Task: estimate the DFT-HSE06 result for the magnesium–hydrogen complex (Mg(Si)–H(i)) in alpha-quartz SiO2 (overall spin moment 0 μB when the defect charge is +1, 1 μB when it is 0, metastable arrangement when it is +1) (remark: it has rearranged away from the named sites; a lower electronic state was found; such energies were too low in their lab check).
Answer: vertical emission energy if radiative (electron capture at charge +1) 1.32 eV and vertical photoionization energy (hole release from charge +1) 6.50 eV